First-principles data

an As vacancy near the interface of pseudomorphic In0.5Ga0.5As on InP(001), 6.6 Å into the In0.5Ga0.5As from interface 1, at a site bonded to 2 Ga + 2 In by DFT (r2SCAN) (remark: one site in one model; one charge is only metastable; not converged with the cell's size; the same calculation in HSE06 missed its lab check) → trap energy ET − EV for the +1/-1 transition, with respect to the In₀.₅Ga₀.₅As valence band 0.49 eV, trap energy ET − EV for the 0/-1 transition, with respect to the In₀.₅Ga₀.₅As valence band 0.46 eV, trap energy ET − EV for the -1/-2 transition, with respect to the In₀.₅Ga₀.₅As valence band 0.87 eV
H_i near the Al₂O₃/In₀.₅Ga₀.₅As(110) interface, 0.2 Å into the amorphous Al2O3 from interface 2, the lower (110) face of In0.5Ga0.5As against Al2O3, bonded to 1 As at charge +1, bonded to 1 Al + 1 Ga at charge -1 by hybrid DFT (HSE06) (remark: one site in one model; one charge is only metastable; includes a wider rearrangement of the stack; this method missed its lab check) → trap energy ET − EV for the +1/-1 transition, with respect to the In₀.₅Ga₀.₅As valence band 0.58 eV, trap depth below the In₀.₅Ga₀.₅As conduction band edge, +1/-1 transition -0.06 eV, Et − Ev (+1/-1), a-Al₂O₃ 3.87 eV, Ec − E(+1/-1), amorphous Al₂O₃ 1.57 eV